DFT results

Formula, Case, Method, Result
gaseous YCl2(NEtMe), name: dichloro(ethylmethylamido)yttrium, ωB97X-D3(BJ), distance between the central Y atom and a coordinating Cl atom 2.471 Å; r(Y-N) 2.102 Å; θ(Cl–Y–Cl) 122 degrees; smallest ∠(Cl–Y–N) 116 degrees; θ_max(Cl–Y–N) 121 degrees
gaseous YCl3(NCMe)⁻, "doublet, anion of: (acetonitrile)trichloroyttrium", ωB97X-D3(BJ), distance between the central Y atom and a coordinating Cl atom 2.513 Å; r(Y-N) 2.198 Å; smallest Cl–Y–Cl bond angle 109 degrees; largest chlorine–yttrium–chlorine bond angle 111 degrees; smallest ∠(Cl–Y–N) 108 degrees; θ_max(Cl–Y–N) 110 degrees
reaction of YCl3 with Si2H6 to form Y(SiH3)Cl2 and SiH3Cl in the gas phase, -, ωB97X-D3(BJ), "first reactant's reacting Y–Cl bond length 2.43 Å; MBO of the reacting Y–Cl bond in reactant 1 1.02; q(Y) (Hirshfeld, reactant 1) 0.87 e; Si–Si distance of the second reactant's reacting bond 2.33 Å; Si-Si Mayer bond order (reacting bond, second reactant) 0.95; Hirshfeld charge q(Si) at the reaction centre of the second reactant 0.2 e"
gaseous YCl⁺, "doublet, cation of: yttrium monochloride", ωB97X-D3(BJ), r(Y-Cl) 2.306 Å